Q: What does GGA-PBE give for tetragonal SrCo9Ge4 [No. 140]?
A: The a-axis length is 7.921 angstrom and the c lattice constant is 11.89 angstrom.